With HSE12s, we obtain for the (100) surface of TlSbF6 [C2/m] (3.8 Å film) a calculated Eg of 6.09 eV. With DFT-PBEsol, we obtain for substitutional Ag on the Mn site in orthorhombic MnAl6 (1-in-6 replacement) a D(E) averaged from about 0.4 eV below to about 0.4 eV above EF of 0.334 states/eV per atom. With DFT-PBEsol, we obtain for tetragonal Y2Sb [P4/nmm] a bulk modulus K of 67 GPa. Calculations on Ti substituting for Ca in BaCa2Mg9 [R-3m] (25% Ti) with DFT-PBEsol yield a D(E) averaged from about 0.4 eV below to about 0.4 eV above EF of 0.729 states/eV per atom, a spin polarization near the Fermi level of 10.48 % and a net spin magnetisation per cell of 2.858 Bohr magnetons.